Calculated properties

Q: What does r2SCAN+rVV10 give for a surface Si atom (bonded to Cl and Ge, and to 2 O of the adsorbate; 1.4 Å below the adsorbate-free surface's top heavy atom) beside reacted O2 (split into 2 × O (on Si)) on Si0.5Ge0.5(100)-(2×1), with one Cl on each dimer atom (coverage 0.82 per nm²) (remark: one random arrangement of the alloy; other products may be lower)?
A: The bond length Si-Cl is 2.01 Å, the bond length Si-Ge is 2.44 Å, the shortest bond length Si-O (to the adsorbate) is 1.61 Å and the longest bond length Si-O (to the adsorbate) is 1.62 Å.